Calculated properties

Within RPBE energies in a Boltzmann average over cells with 0 to 3 CO, Rh/Ru(0001) under −0.5% strain at 180 °C is found to have a CO coverage of 0.49 ML. Within RPBE energies in a Boltzmann average over cells with 0 to 3 CO, Pt(111) at −2% strain, 180 °C is found to have a CO coverage of 0.25 ML. Within RPBE energies in a Boltzmann average over cells with 0 to 3 CO, Pt/Rh(111) under +2% strain at 100 °C is found to have a CO coverage of 0.24 ML. Pd3Au-covered Pd(111) subjected to −0.2% strain at T = 60 °C was studied in RPBE energies in a Boltzmann average over cells with 0 to 3 CO, where its CO coverage equals 0.50 ML.